crystal, system, method, remark, result
low-cristobalite SiO2 (101) facet terminated by single silanols at 4.9/nm², "Si atom (in C4H12NOSi; bonded to H, O and N, and to O of the surface) of the adsorbed product of the step O-SiH2(NEt2)* + N2O → O-SiH(NEt2)(OH)* + N2 (earlier: SiH2(NEt2)2 binds at O-H and loses NEt2 as HNEt2), coverage 0.61 per nm²", r2SCAN ΔSCF on r2SCAN+rVV10 geometries, "its lab check passed, but had no case like this; the product may have lower forms", "core-level Si 2p3/2 binding energy (from the vacuum level of the adsorbate-free surface, calibrated to one measured line) 107.56 eV; core-level Si 2p3/2 binding-energy shift (relative to the substrate's own line) -1.08 eV; initial-state part of the Si 2p3/2 shift (relative to the substrate's own line) -0.99 eV; final-state (screening) part of the Si 2p3/2 shift (relative to the substrate's own line) -0.09 eV"
bare C54-TiSi2(001), "reaction Hf(NMe2)4 → Hf(NMe2)3* + NMe2* (Hf(NMe2)4 = tetrakis(dimethylamido)hafnium) at a full inhibitor layer of aniline (bound by aniline → C6H6N* + H*; 4.5 per nm²), less one molecule per cell,, 1.57 nm² cell, gas at 10 Pa", transition-state theory on r2SCAN+rVV10, not checked against measurements; other bonds change too; the slab has a lower form; with estimated vibrations, log10 of the prefactor of the reaction from the adsorbed state in s⁻¹ (250 °C) 8.1; log10 of the rate constant of the reaction from the adsorbed state in s⁻¹ (250 °C) -7.3